First-principles data

At the r2SCAN on HSE06 geometries level, Ir at the Zn position (IrZn) in zincite (zinc monoxide) (charge +2, spin 1/2, about Cs symmetry, nucleus: Zn with 4 O at 1.94 to 2.01 Å, 3.5 Å from the atom with the most spin, mean of 2 alike) (remark: sensitive to the k-mesh) shows a zinc-67 nuclear quadrupole coupling constant (NQCC) of 18.4 MHz and a Voronoi spin population of the atom of 0.016 electrons.